DFT results

| formula | case | theory | ECN(Mg) | mean bond length of magnesium atoms [Å] | ECN(Hf) | mean bond length of hafnium atoms [Å] | ECN(Zr) | mean bond length of zirconium atoms [Å] |
|---|---|---|---|---|---|---|---|---|
| polar Pca2₁ Hf0.5Zr0.5O2 containing Mg on 3.12% of cation sites together with compensating O-site vacancies on 1.56% of O sites | in-plane lattice fixed to the polar phase's (111) plane at -2% biaxial strain, most stable orientation of this phase, one Zr16Hf15MgO63 special quasirandom structure | r²SCAN+rVV10 | 5.5 | 2.081 | 6.7 | 2.114 | 6.7 | 2.130 |